Simulation summary

Q: What does rev-vdW-DF2 give for Pt1 S2 Sn1 Te2 in #156?
A: The average volume per atom is 25.4 Å3/atom.

Task: estimate the optB88-vdW result for Ag1 S1 Se1 Y1 in #166.
Answer: harmonic average of the effective mass of holes over crystal directions 1.063 m₀